Simulation summary

At the EAM (force field) level, Ti3Co2Ag3 in P-62m (remark: without LO-TO splitting) shows a top optical phonon of 284 cm⁻¹.
At the MN12-SX level, wurtzite MgSe in P63mc (-4.5% biaxial strain in the (10-10) plane) shows a computed band gap of 3.7 eV. As measured, unstrained MgSe (zincblende, F-43m) has a band gap of 4.0 eV.
At the PET-OMAD-S+D3(BJ) (machine-learned potential) level, BeHg2Zn2Se5 in I-4m2 (under uniaxial strain of +2.4% in the [100] direction) shows an energy relative to the unstrained cell of 2.519 meV/atom and a uniaxial stress, positive in tension of 1.495 GPa.
According to r²SCAN, SrLaCu2As2 in P-3m1 (lattice parameters set to SrLaPt2As2 values) has a density of states within about 0.2 eV of the Fermi level of 0.336 states/eV per atom, a Drude plasma energy (mean over directions) of 2.471 eV, a Drude plasma energy (in the basal plane) of 2.954 eV, a Drude plasma energy (along c) of 0.929 eV, a resistivity times mean free path, ρλ (mean over directions) of 31.36 10⁻¹⁶ Ω m² and a resistivity times mean free path, ρλ (in the basal plane) of 22.29 10⁻¹⁶ Ω m².
At the MACE-MPA-0 (machine-learned potential) level, V3SnO8 in Immm shows a shear modulus (Hill average) of 91.67 GPa, a Young's modulus (Hill average) of 241.7 GPa, a highest zone-centre vibration of the computed cell of 729.5 cm⁻¹, a Poisson's ratio (Hill average) of 0.318, a longitudinal speed of sound in a polycrystal of 8.222 km/s and a transverse speed of sound in a polycrystal of 4.245 km/s.
According to PBEsol, K2Li2TiTe4 in C222 has a lowest optical phonon at the zone centre (negative if imaginary) of 24.10 cm⁻¹.
According to PBEsol, Hg7Cu in Fmmm (lattice parameters set to Ag7Cu values) (remark: doubtful) has a density of states within about 0.2 eV of the Fermi level of 0.347 states/eV per atom.
According to HSE06, Na3LuF6 in R3 (remark: without LO-TO splitting) has a top optical phonon of 469 cm⁻¹.